a photovoltaic cell's simulation (drift-diffusion, with HSE06's gap and AMSET on r²SCAN's bands) predicts that Ag2TeS3 (Cc) has a PCE under a 520 nm laser of 51.0 %, a FF under 520 nm laser irradiation of 86 %, a zero-bias spectral responsivity (SR) at a laser wavelength of 520 nm of 403 mA/W and an open-circuit voltage under 520 nm laser illumination of 1.47 V.
a photovoltaic cell's simulation (drift-diffusion, with HSE06's gap and AMSET on r²SCAN's bands) predicts that Zn2SiTe4 (I-4) (light: 520, lifetime: 1, gap: HSE06, bands: semilocal) has a PCE under a 520 nm laser of 33.5 %, an open-circuit voltage under 520 nm laser illumination of 0.97 V, a zero-bias spectral responsivity (SR) at a laser wavelength of 520 nm of 416 mA/W and a FF under 520 nm laser irradiation of 83 %.
a photovoltaic cell's simulation (drift-diffusion, with HSE06's gap and AMSET on r²SCAN's bands) gives orthorhombic Cu2SiS3 (Cmc21, orthorhombic) a PCE under a 520 nm laser of 0.00 %.
a photovoltaic cell's simulation (drift-diffusion, with G0W0's gap and AMSET on r²SCAN's bands) gives wurtzite-stannite Cu2CdSiS4 (light: 520, lifetime: 1, gap: G0W0, bands: semilocal) a PCE under a 520 nm laser of 45.1 %, an open-circuit voltage under 520 nm laser illumination of 1.41 V, a zero-bias spectral responsivity (SR) at a laser wavelength of 520 nm of 405 mA/W and a FF under 520 nm laser irradiation of 79 %.
a photovoltaic cell's simulation (drift-diffusion, with HSE06's gap and AMSET on r²SCAN's bands) predicts that Cu2CdGeSe3S (Cm) has a PCE under a 520 nm laser of 23.9 %, a FF under 520 nm laser irradiation of 79 %, a zero-bias spectral responsivity (SR) at a laser wavelength of 520 nm of 416 mA/W and an open-circuit voltage under 520 nm laser illumination of 0.73 V.